Crystal, Symmetry, Case, Method, Remark, Result, observed
"AlN in the layered hexagonal phase constrained flat, with anion-site O at 6.25% and compensating cation vacancies at 2.08% of cation sites", -, "clamped to the wurtzite phase's (0001) plane at +1% biaxial strain, Al47N45O3 cell", DFT (LDA), not checked against measurements, a-axis length 3.120 Å; c lattice parameter 4.286 Å, -
wurtzite-structure GaN with 8.33% of its cation sites occupied by Cr, -, "σ = 0, single SQS configuration, Ga44Cr4N48", DFT (LDA), not checked against measurements, a-axis length 3.154 Å; c lattice parameter 5.142 Å, -
"layered hexagonal phase of GaN containing strontium at 12.5% and zirconium at 12.5% of the cation sites, constrained to stay flat", -, "σ = 0, single SQS configuration, Ga36Sr6Zr6N48", DFT (r2SCAN), not checked against measurements, a-axis length 3.481 Å; c lattice parameter 4.828 Å, -
Zn/Hf co-doped rocksalt Al0.67Sc0.33N with 4.17% Zn and 4.17% Hf on the cation sites, -, "σ = 0, single SQS configuration, Al28Sc16Hf2Zn2N48", DFT (r2SCAN), not checked against measurements, a-axis length 4.255 Å, -
perovskite SrZrO3 with 1 In for Zr and 1 F for O in 8 formula units, -, "lowest arrangement found, stress-free, space group P1, pseudocubic axes a ≤ b ≤ c", DFT (LDA), not checked against measurements, "unit-cell dimension a 4.058 Å; lattice parameter b 4.059 Å; unit cell parameter c 4.065 Å; V/Z 66.95 Å3; mean interoctahedral B–X–B bond angle 153.4 deg; largest deviation of α, β or γ from 90° 0.6 deg", -
"magnesium-doped zinc blende BeO, 50 at.% on the cation sublattice", -, "σ = 0, single SQS configuration, Be24Mg24O48", DFT-PBEsol, not checked against measurements, a-axis length 4.186 Å, -
"layered hexagonal phase of GaN containing magnesium at 16.7% and titanium at 16.7% of the cation sites, constrained to stay flat", -, "Ga32Mg8Ti8N48 SQS supercell, one configuration, coherent with wurtzite (0001) at 0% biaxial strain", DFT-PBEsol, not checked against measurements, a-axis length 3.233 Å; c lattice parameter 4.804 Å, -
MoPt2-type Pt2W, -, -, DFT (r2SCAN), -, unit cell dimension a 2.7729 Å; lattice parameter b 3.9561 Å; unit-cell parameter c 8.2997 Å, -
TaN, "P-62m, hexagonal", ε phase, RPBE, -, unit cell dimension a 5.252 Å; unit-cell parameter c 2.936 Å, "a = 5.191, c = 2.906 Å (ε, hexagonal)"
InAu2Lu2, "P4/mbm, tetragonal", -, RPBE, the lattice has imaginary phonons at 295 K in one or more functionals, unit cell dimension a 7.9516 Å; unit-cell parameter c 3.7135 Å, -
"polar HfO2 (Pca2_1, No. 29) with 12.5% overall cation-site La occupancy built up by successively filling adjacent cation layers parallel to the bc plane and 3.12% of the O positions left empty to compensate", -, "supercell of Hf28La4O62, σ_ij = 0 for all components", DFT (LDA), not checked against measurements, a-axis length 5.227 Å; lattice constant b 5.066 Å; c lattice parameter 5.066 Å, -
polar orthorhombic (Pca21) HfO2 with Ho on 18.8% of the cation sites and compensating vacancies on 4.69% of the O sites, -, "stress-free, one quasi-random Hf26Ho6O61 cell", r2SCAN+rVV10, not checked against measurements; the polar phase is strongly distorted, a-axis length 5.207 Å; lattice constant b 5.096 Å; c lattice parameter 5.120 Å, -
"Pca2₁ Hf0.75Zr0.25O2 with 6.25% Ba on cation sites, compensated by vacancies on 3.12% of O sites", -, "σ = 0, single SQS configuration, Hf23Zr7Ba2O62", r2SCAN+rVV10, not checked against measurements, a-axis length 5.288 Å; lattice constant b 5.023 Å; c lattice parameter 5.111 Å, -
perovskite CaTiO3 with 1 Ca replaced by Sr and 1 Ti by Hf in a supercell of 8 formula units, -, "SQS, no configurational averaging, zero stress, space group: P1, pseudocubic axes: a ≤ b ≤ c", DFT (LDA), not checked against measurements, unit-cell dimension a 3.793 Å; lattice parameter b 3.805 Å; unit cell parameter c 3.810 Å; V/Z 54.98 Å3, -
layered hexagonal (held flat) AlN with Ca on 8.33% of the cation sites and Zr on 8.33% of the cation sites, -, "clamped to the wurtzite phase's (0001) plane at -2% biaxial strain, one quasi-random Al40Ca4Zr4N48 cell", DFT-PBEsol, not checked against measurements, a-axis length 3.149 Å; c lattice parameter 4.677 Å, -
"layered hexagonal phase of GaN containing magnesium at 16.7% and silicon at 16.7% of the cation sites, constrained to stay flat", -, "Ga32Mg8Si8N48 SQS supercell, one configuration, coherent with wurtzite (0001) at +2% biaxial strain", DFT (r2SCAN), not checked against measurements, a-axis length 3.235 Å; c lattice parameter 4.762 Å, -
"cation-anion co-doped bulk AlN in the graphite-like hexagonal phase (sheets held planar, Si replacing 4.17% of cations and C replacing 4.17% of anions)", -, "σ = 0, single SQS configuration, Al46Si2C2N46", DFT (LDA), not checked against measurements, a-axis length 3.272 Å; c lattice parameter 4.121 Å, -
"layered hexagonal phase of AlN containing magnesium at 8.33% and hafnium at 8.33% of the cation sites, constrained to stay flat", -, "Al40Mg4Hf4N48 SQS supercell, one configuration, coherent with wurtzite (0001) at 0% biaxial strain", r2SCAN+rVV10, not checked against measurements, a-axis length 3.171 Å; c lattice parameter 4.470 Å, -
"Ca-Ti codoped zincblende Al0.67Sc0.33N with 8.33% and 8.33% of the cations replaced, respectively", -, "σ = 0, single SQS configuration, Al24Sc16Ti4Ca4N48", r2SCAN+rVV10, not checked against measurements, a-axis length 4.618 Å, -
B1-phase ZnO with Al occupying 4.17% of the cation sites and 2.08% of the cation sites vacant for charge compensation, -, "σ = 0, single SQS configuration, Zn45Al2O48", DFT (LDA), -, a-axis length 4.202 Å, -
"layered hexagonal phase of AlN containing beryllium at 25% and titanium at 25% of the cation sites, constrained to stay flat", -, "σ = 0, single SQS configuration, Al24Be12Ti12N48", DFT-PBEsol, not checked against measurements, a-axis length 3.252 Å; c lattice parameter 4.212 Å, -
B1-phase Zn0.67Mg0.33O with Sn occupying 4.17% of the cation sites and 4.17% of the cation sites vacant for charge compensation, -, "σ = 0, single SQS configuration, Zn28Mg16Sn2O48", r2SCAN+rVV10, not checked against measurements, a-axis length 4.249 Å, -
"Pca2₁ HfO2 with 12.5% Y on cation sites, compensated by vacancies on 3.12% of O sites", -, "(111) film, equibiaxial strain -2%, one SQS realization, cell contents Hf28Y4O62", DFT (LDA), not checked against measurements, a-axis length 5.142 Å; lattice constant b 4.990 Å; c lattice parameter 5.047 Å, -
"layered hexagonal phase of AlN containing strontium at 4.17% and titanium at 4.17% of the cation sites, constrained to stay flat", -, "σ = 0, single SQS configuration, Al44Sr2Ti2N48", DFT (r2SCAN), not checked against measurements, a-axis length 3.339 Å; c lattice parameter 4.223 Å, -